{"compound": "ε-iron monosilicide", "system": "uniaxial [001] strain of +0.8%", "method": "DFT-PBE", "atomic volume [Å3/atom]": 11.0}
{"compound": "WSeS (tungsten sulfoselenide)", "space_group": "P-3m1, #164", "system": "+2.4% strain along [1-100], no Poisson relaxation", "method": "GFN1-xTB (tight binding)", "hole effective mass (harmonic mean over directions) [m₀]": 0.898, "strain energy E_s [meV per atom]": 5.906, "tension-positive uniaxial stress [GPa]": 4.283}
{"compound": "Zr2GeSiO8", "space_group": "I-4", "method": "DFT-PBEsol", "remark": "doubtful: it includes the strain energy of another functional's geometry", "heat of formation [eV atom⁻¹]": -2.90}
{"compound": "Ga2InP3", "space_group": "Cm, #8", "system": "uniaxial [100] strain of +2.25%", "method": "DFT-r2SCAN", "hole effective mass (harmonic mean over directions) [m₀]": 0.278}
{"compound": "Ge3N16Si9", "space_group": "P1, #1", "system": "-0.5% isotropic strain within the (100) plane", "method": "PET-OMat-S (machine-learned potential)", "atomic volume [Å3/atom]": 11.1}
{"compound": "Al2AsIn4N4P", "space_group": "Cm, #8", "method": "DFT-r2SCAN", "atomic volume [Å3/atom]": 17.2}
{"compound": "MgCdW2O8", "space_group": "P2", "system": "on the lattice of MgZnW2O8", "method": "revTPSS", "calculated bandgap [eV]": 3.23}
{"compound": "Cl8ScTa", "space_group": "P2, #3", "system": "+1% isotropic strain within the (001) plane", "method": "DFT (LDA)", "remark": "doubtful: it includes the strain energy of another functional's geometry", "strain energy E_s [meV per atom]": 4.066}
{"compound": "CCrNbSi", "space_group": "R3m, #160", "system": "-0.8% isotropic strain within the (0001) plane", "method": "DFT-PBE", "magnetization M [Bohr magnetons per atom]": 0.13}
{"compound": "I2P2PbSb2", "space_group": "R3m, #160", "method": "LAK", "D(E) averaged from about 0.2 eV below to about 0.2 eV above E_F [states/eV per atom]": 0.542}
{"compound": "NaAs", "space_group": "P4/mmm", "method": "MACE-MPA-0 (machine-learned potential)", "lowest q = 0 optical phonon frequency ν_opt (minus sign if imaginary) [cm^-1]": 111.6}
{"compound": "Ge2MgN4Sn", "space_group": "Cm, #8", "method": "DFT-PBEsol", "atomic volume [Å3/atom]": 13.3}
{"compound": "MgTiTa2O8", "space_group": "P2", "method": "MACE-MPA-0 (machine-learned potential)", "shear modulus (VRH average) [GPa]": 74.44, "E_Hill [GPa]": 192.7, "Hill-averaged Poisson ratio": 0.295, "isotropic aggregate V_P [km/s]": 6.115, "aggregate shear-wave velocity V_S [km/s]": 3.300, "Debye temperature derived from elastic moduli [K]": 487.6}
{"compound": "orthorhombic molybdenum trioxide", "system": "applied [010]–[100] shear of +5.4%", "method": "rev-vdW-DF2", "CBM effective mass [m₀]": 0.95}
{"compound": "Al2Ge2Te5", "space_group": "P-3m1, #164", "method": "DFT (LDA)", "atomic volume [Å3/atom]": 25.5}
{"compound": "HfN3Zr2", "space_group": "P-3m1, #164", "system": "uniaxial [11-20] strain of +1%", "method": "DFT-PBE", "atomic volume [Å3/atom]": 12.1}
{"compound": "O6PbSnSr2", "space_group": "P4/mmm, #123", "system": "external pressure of 2.5 GPa", "method": "DFT-PBEsol", "a [Å]": 5.831, "lattice parameter c [Å]": 4.123, "crystal density [g cm⁻³]": 7.072, "average distance from each atom to its closest neighbor [Å]": 2.210, "mean distance between the lead site and the 6 closest atoms [Å]": 2.092}
{"compound": "AgF6InMn", "space_group": "P321, #150", "method": "PBE+U", "maximum site-projected spin moment [μB]": 4.680}
{"compound": "In3GaTe4", "space_group": "I422", "system": "+3% biaxial strain in the (001) plane, other dimensions held", "method": "DFT-PBE", "calculated bandgap [eV]": 0.36}
{"compound": "WMoO6", "space_group": "Fm-3m", "system": "-1.2% biaxial strain in the (001) plane", "method": "HSE06@PBE", "calculated smallest valence-to-conduction band gap at the same k-point [eV]": 1.477}
{"compound": "MnFe3", "space_group": "Pmm2", "method": "PW91", "heat of formation [eV atom⁻¹]": 0.12}
{"compound": "Al3As3V2", "space_group": "R32, #155", "system": "ferromagnetic", "method": "DFT-PBE", "magnetization M [Bohr magnetons per atom]": 0.29}
{"compound": "As2BaCa2", "space_group": "P-3m1, #164", "method": "DFT (LDA)", "crystal density [g cm⁻³]": 3.933, "average distance from each atom to its closest neighbor [Å]": 2.993, "a [Å]": 4.791, "lattice parameter c [Å]": 7.803, "mean distance between the arsenic site and the 7 closest atoms [Å]": 3.125}
{"compound": "GaIn3SSe3", "space_group": "P3m1, #156", "system": "+2% isotropic strain within the (0001) plane", "method": "PBE+D3(BJ)", "strain energy E_s [meV per atom]": 5.169, "average in-plane stress (tensile positive) [GPa]": 1.549}
{"compound": "full-Heusler Co2CrSi", "method": "vdW-DF-cx", "magnetization M [Bohr magnetons per atom]": 1.00}
{"compound": "LaAlO3 (lanthanum aluminate)", "space_group": "Imma, #74", "method": "optB88-vdW", "ΔE relative to Pm-3m [meV per atom]": -2.33}
{"compound": "Fe2Co3Ag3", "space_group": "P4mm", "system": "+1.5% uniaxial strain along [001]", "method": "DFT (LDA)", "atomic volume [Å3/atom]": 12.7}
{"compound": "Ga4Se3Te", "space_group": "P3m1, #156", "system": "uniaxial [0001] strain of +0.5%", "method": "SevenNet-0+D3(BJ) (machine-learned potential)", "remark": "without LO-TO splitting", "highest-frequency Γ mode without LO–TO splitting [cm^-1]": 282}
{"compound": "GaLa2O6Sc", "space_group": "R-3, #148", "method": "DFT (LDA)", "hole effective mass (harmonic mean over directions) [m₀]": 1.293}
{"compound": "ZnO (zinc oxide)", "system": "2D sheet", "method": "DFT-HSE06", "electron affinity [eV]": 2.82}
{"compound": "Ga2NCl", "space_group": "P-6m2", "system": "at 2 GPa", "method": "rev-vdW-DF2", "volumetric change [%]": -7.489}
{"compound": "GeSiCSn", "space_group": "P3m1", "method": "DFT-PBE", "atomic volume [Å3/atom]": 19.0}